Simulation summary

entrance-channel complex of the gas-phase MoCl₅ + SiH₃OH → Mo(OSiH₃)Cl₄ + HCl reaction, doublet; second reactant: a molecular model of a lone silanol, in its smallest model; surface modeled: silica; ωB97X-D3(BJ); distance between the Mo and Cl atoms whose bond is broken in the reaction 2.30 Å; Mayer bond order for the molybdenum–chlorine bond that undergoes cleavage in the reaction 1.06; distance between the H and O atoms whose bond is broken in the reaction 0.97 Å; Mayer bond order for the hydrogen–oxygen bond that undergoes cleavage in the reaction 0.91; r(Mo–O) for the bond made in the reaction 2.27 Å; Mayer bond order of the new Mo–O bond made by the reaction 0.30
the transition state of the gas-phase protolysis MoO2Cl2 + PH3 → MoO2(PH2)Cl + HCl, singlet path; ωB97X-D3(BJ); breaking molybdenum–chlorine bond distance 2.64 Å; breaking-bond Mo-Cl MBO 0.50; breaking hydrogen–phosphorus bond distance 1.77 Å; breaking-bond H-P MBO 0.38; length of the forming Mo–P bond 2.53 Å; Mayer bond order of the developing molybdenum–phosphorus bond 0.82
reactant complex of the gas-phase abstraction MoCp2Cl2 + SiH3 → MoCp2Cl + SiH3Cl, spin doublet; ωB97X-D3(BJ); distance between the Mo and Cl atoms whose bond is broken in the reaction 2.44 Å; Mayer bond order for the molybdenum–chlorine bond that undergoes cleavage in the reaction 0.89; r(Si–Cl) for the bond made in the reaction 3.17 Å; Mayer bond order of the new Si–Cl bond made by the reaction 0.08
the transition state of the gas-phase protolysis MoCl5 + HBr → MoBrCl4 + HCl, doublet path; ωB97X-D3(BJ); breaking molybdenum–chlorine bond distance 2.51 Å; breaking-bond Mo-Cl MBO 0.68; breaking hydrogen–bromine bond distance 1.64 Å; breaking-bond H-Br MBO 0.53; length of the forming Mo–Br bond 2.71 Å; Mayer bond order of the developing molybdenum–bromine bond 0.60
MoOCl₂F₂ + HF → MoOClF₃ + HCl protolysis transition state in the gas phase, on the S = 0 spin surface; ωB97X-D3(BJ); breaking molybdenum–chlorine bond distance 2.63 Å; breaking-bond Mo-Cl MBO 0.60; breaking hydrogen–fluorine bond distance 1.14 Å; breaking-bond H-F MBO 0.47; length of the forming Mo–F bond 2.11 Å; Mayer bond order of the developing molybdenum–fluorine bond 0.42
product complex of the gas-phase ligand exchange Mo((CH3)3CN)2Cl2 + AlH3 → MoH((CH3)3CN)2Cl + AlH2Cl, total electron spin 0; ωB97X-D3(BJ); distance between the Mo and Cl atoms whose bond is broken in the reaction 4.18 Å; Mayer bond order for the molybdenum–chlorine bond that undergoes cleavage in the reaction 0.02; distance between the Al and H atoms whose bond is broken in the reaction 3.17 Å; Mayer bond order for the aluminum–hydrogen bond that undergoes cleavage in the reaction 0.00; r(Mo–H) for the bond made in the reaction 1.69 Å; Mayer bond order of the new Mo–H bond made by the reaction 0.93